{"formula": "NbTa₃Ti₄C₈", "sg": "C2/m", "xc": "r2SCAN", "density of states within about 0.4 eV of the Fermi level [states/eV per atom]": 0.290}
{"formula": "ordered Mg₀.₂₅Zn₀.₇₅Pt", "sg": "I4/mmm", "case": "Sn_{Zn} center (next to 4 Mg and 8 Pt), site fraction 1/15", "xc": "MS-B86bl", "remark": "doubtful", "density of states within about 0.4 eV of the Fermi level [states/eV per atom]": 0.234}
{"formula": "L12 Ni₃Mn", "sg": "Pm3̄m", "case": "Ti_{Mn} center, site fraction 1/8", "xc": "optPBE-vdW", "density of states within about 0.4 eV of the Fermi level [states/eV per atom]": 1.048, "spin polarisation near the Fermi level [%]": 6.80, "net spin moment of the cell [μB]": 33.15, "largest spin moment on one atom [μB]": 3.264}
{"formula": "ordered Ba₁.₅Ca₀.₅Mg", "sg": "P4/mmm", "case": "Va_{Ba}[0] center (8-fold site), 24 atoms per supercell", "xc": "HSE06", "density of states within about 0.4 eV of the Fermi level [states/eV per atom]": 1.025}
{"formula": "Cu₃AuSr₂As₄", "sg": "P4̄m2", "case": "P_{As} center (site 1 of 3), site fraction 1/16", "xc": "r2SCAN", "density of states within about 0.4 eV of the Fermi level [states/eV per atom]": 0.337}
{"formula": "Co₅Rh₃Ru₂", "sg": "P3m1", "case": "Fe_{Co} center (site 5 of 5), 5% Fe doping", "xc": "r2SCAN", "density of states within about 0.4 eV of the Fermi level [states/eV per atom]": 0.966, "spin polarisation near the Fermi level [%]": -23.90, "net spin moment of the cell [μB]": 44.79, "largest spin moment on one atom [μB]": 3.148}
{"formula": "CuNb₂C MAX phase", "xc": "r2SCAN+SOC", "density of states within about 0.4 eV of the Fermi level [states/eV per atom]": 0.622}
{"formula": "AlZr₃C₂ MAX phase", "sg": "P6₃/mmc", "case": "S_{C} center, site fraction 1/12", "xc": "PBEsol", "density of states within about 0.4 eV of the Fermi level [states/eV per atom]": 0.318}
{"formula": "Ga₅HfMg₂", "sg": "P1̄", "xc": "r2SCAN", "remark": "doubtful", "density of states within about 0.4 eV of the Fermi level [states/eV per atom]": 0.333}
{"formula": "AuCu4Sn3", "sg": "Pmm2", "case": "Ag substituting for Au, 1 in 4", "xc": "SOGGA", "density of states within about 0.4 eV of the Fermi level [states/eV per atom]": 0.408}
{"formula": "PtIr₃Mo₂W₂", "sg": "Pmm2", "case": "Va_{Ir}[0] center (site 3 of 3), 32 atoms per supercell", "xc": "PBEsol", "density of states within about 0.4 eV of the Fermi level [states/eV per atom]": 0.602}
{"formula": "D019 InTi₃", "xc": "r2SCAN", "density of states within about 0.4 eV of the Fermi level [states/eV per atom]": 1.127}
{"formula": "Hf2Nb4CN5", "sg": "P3m1", "case": "neutral N vacancy (site 4 of 5), 48-atom cell", "xc": "PBEsol", "density of states within about 0.4 eV of the Fermi level [states/eV per atom]": 0.380}
{"formula": "CuPdPtFe", "sg": "I4̄m2", "case": "Pb_{Pd} center, site fraction 1/8", "xc": "r2SCAN", "density of states within about 0.4 eV of the Fermi level [states/eV per atom]": 0.436, "spin polarisation near the Fermi level [%]": -45.47, "largest spin moment on one atom [μB]": 3.470}
{"formula": "Ba2Ag", "sg": "P31m", "case": "Zn substituting for Ag (site 1 of 2), 1 in 9", "xc": "PBEsol", "density of states within about 0.4 eV of the Fermi level [states/eV per atom]": 1.161}
{"formula": "Ba2In7Al", "sg": "P-4m2", "case": "neutral Ba vacancy, 30-atom cell", "xc": "HSE06", "density of states within about 0.4 eV of the Fermi level [states/eV per atom]": 0.267}
{"formula": "Ca2Pt3NiGe4", "sg": "C222", "case": "Sn substituting for Ge (site 2 of 3), 1 in 12", "xc": "PBEsol", "density of states within about 0.4 eV of the Fermi level [states/eV per atom]": 0.515}
{"formula": "NbTiHfSi₆", "sg": "Cm", "xc": "HSE06", "density of states within about 0.4 eV of the Fermi level [states/eV per atom]": 0.417}
{"formula": "Zn₂Au₂Ti", "sg": "Cmcm", "xc": "LDA", "density of states within about 0.4 eV of the Fermi level [states/eV per atom]": 0.460}
{"formula": "rhombohedral molybdenum diboride", "case": "Mn_{Mo} center, site fraction 1/8", "xc": "optB88-vdW", "density of states within about 0.4 eV of the Fermi level [states/eV per atom]": 0.322}
{"formula": "VPt4Pd2", "sg": "C2/m", "xc": "r2SCAN", "density of states within about 0.4 eV of the Fermi level [states/eV per atom]": 0.962}
{"formula": "ordered InP₀.₈As₀.₂", "sg": "C2/m", "xc": "r2SCAN", "density of states within about 0.4 eV of the Fermi level [states/eV per atom]": 0.463}
{"formula": "AlTa₆Ge", "sg": "Pm3̄", "xc": "LDA", "density of states within about 0.4 eV of the Fermi level [states/eV per atom]": 1.078}
{"formula": "Ir₂TaZrSi₂", "sg": "P2₁/m", "case": "Sc_{Ta} center, site fraction 1/4", "xc": "r2SCAN", "density of states within about 0.4 eV of the Fermi level [states/eV per atom]": 0.456}
{"formula": "PdF₅", "sg": "C2/c", "case": "Va_{F}[0] center (site 3 of 3), 36 atoms per supercell", "xc": "r2SCAN+D3(BJ)", "density of states within about 0.4 eV of the Fermi level [states/eV per atom]": 0.801}
{"formula": "bcc elemental iron", "sg": "Im3̄m", "xc": "LDA", "density of states within about 0.4 eV of the Fermi level [states/eV per atom]": 1.021, "spin polarisation near the Fermi level [%]": 27.02, "largest spin moment on one atom [μB]": 2.042, "observed": "ordered moment 2.22 μB (bcc, for Fe, polarised neutron diffraction)"}
{"formula": "CaIrO3", "sg": "Cmcm", "xc": "optB88-vdW", "density of states within about 0.4 eV of the Fermi level [states/eV per atom]": 0.548, "largest spin moment on one atom [μB]": 0.000}
{"formula": "RuNi4Al5", "sg": "P4/m", "case": "neutral Al vacancy (8-fold site), 30-atom cell", "xc": "HSE06", "density of states within about 0.4 eV of the Fermi level [states/eV per atom]": 0.339}
{"formula": "TiMo2Si2C5", "sg": "R3m", "case": "In substituting for Ti, 1 in 4", "xc": "r2SCAN", "density of states within about 0.4 eV of the Fermi level [states/eV per atom]": 0.351}
{"formula": "yttrium hexaboride", "sg": "Pm3̄m", "case": "K_{Y} center, site fraction 1/4", "xc": "PBEsol", "density of states within about 0.4 eV of the Fermi level [states/eV per atom]": 0.087}
{"formula": "Sn₂ReMoS₈", "sg": "P6̄m2", "xc": "HSE06+D3(BJ)", "density of states within about 0.4 eV of the Fermi level [states/eV per atom]": 0.162}
{"formula": "aluminium diboride", "sg": "P6/mmm", "xc": "r2SCAN", "density of states within about 0.4 eV of the Fermi level [states/eV per atom]": 0.128}